Simulation summary

a-InZnO (In:Zn = 5:1), In atom (bonded to 5 O and 1 H; to 5 O without the defect; 2.00 Å from the defect) at an O vacancy holding two H (charge 0; as two H on metals; the missing O was bonded to 3 In; nearest metals In at 2.0 Å, In at 2.3 Å, In at 2.5 Å, Zn at 2.9 Å and In at 3.4 Å)
functional: HSE06 on r²SCAN geometries
remark: such values missed their lab check, which had only other elements; a learned potential made the glass; the sign means little, as η is near 1
¹¹⁵In NQCC (C_Q): 44 MHz